Rb2PdF3Cl [Amm2] (+2.25% shear strain between [001] and [010]) was studied in r2SCAN meta-GGA (remark: without LO-TO splitting), where its highest-frequency Γ mode without LO–TO splitting equals 507 cm⁻¹.
Within BEEF-vdW, ScBrI2 [Cm] (remark: without LO-TO splitting) is found to have a highest-frequency Γ mode without LO–TO splitting of 324 cm⁻¹.
Within DFT (PBEsol), Cr2Mn3Al [P4/mmm] (+1.5% biaxial strain in the (001) plane) (remark: without LO-TO splitting) is found to have a highest-frequency Γ mode without LO–TO splitting of 379 cm⁻¹.
CaPbCdO2Cl2 [Cm] was studied in SevenNet-l3i5 (machine-learned potential) (remark: without LO-TO splitting), where its highest-frequency Γ mode without LO–TO splitting equals 490 cm⁻¹.
Within SevenNet-0 (machine-learned potential), LiSrCuF6 [P312] (+2.25% uniaxial strain along [1-100], other dimensions held) (remark: without LO-TO splitting) is found to have a highest-frequency Γ mode without LO–TO splitting of 431 cm⁻¹.
Within MACE-MPA-0+D3(BJ) (machine-learned potential), ordered Sc0.25In0.25Al0.5N [P2/m] (remark: without LO-TO splitting) is found to have a highest-frequency Γ mode without LO–TO splitting of 633 cm⁻¹.
ZrRh2Li [P4/mmm] (+2.4% shear strain between [110] and [001]) was studied in HSE06 hybrid DFT (remark: without LO-TO splitting), where its highest-frequency Γ mode without LO–TO splitting equals 452 cm⁻¹.
Within HSE12s+SOC, CaLiYIn [F-43m] (on the lattice of CaLiScIn) (remark: without LO-TO splitting) is found to have a highest-frequency Γ mode without LO–TO splitting of 293 cm⁻¹.
WC-type zirconium monosulfide was studied in GFN1-xTB (tight binding) (remark: without LO-TO splitting), where its highest-frequency Γ mode without LO–TO splitting equals 213 cm⁻¹.
Within r2SCAN meta-GGA, Mg3Cd3S5Se [P3m1] (remark: without LO-TO splitting) is found to have a highest-frequency Γ mode without LO–TO splitting of 382 cm⁻¹.
Ta3P5 [Cmcm] (-1.5% biaxial strain in the (010) plane) was studied in r2SCAN meta-GGA (remark: without LO-TO splitting), where its highest-frequency Γ mode without LO–TO splitting equals 430 cm⁻¹.
Y2PdAg [P4/mmm] was studied in optB88-vdW (remark: without LO-TO splitting), where its highest-frequency Γ mode without LO–TO splitting equals 167 cm⁻¹.
Within GFN1-xTB (tight binding), ordered In0.25Ga0.75As [Pmm2] (+1% biaxial strain in the (010) plane) (remark: without LO-TO splitting) is found to have a highest-frequency Γ mode without LO–TO splitting of 241 cm⁻¹.
AlTaW4 [Cmmm] was studied in EAM (force field) (remark: without LO-TO splitting), where its highest-frequency Γ mode without LO–TO splitting equals 291 cm⁻¹.
Within rVV10, ZrCl3Br [Pmn21] (on the lattice of SnCl3Br) (remark: without LO-TO splitting) is found to have a highest-frequency Γ mode without LO–TO splitting of 401 cm⁻¹.
Within r2SCAN meta-GGA, SbRh3 [Pm-3m] (+1.2% biaxial strain in the (001) plane) (remark: without LO-TO splitting) is found to have a highest-frequency Γ mode without LO–TO splitting of 227 cm⁻¹.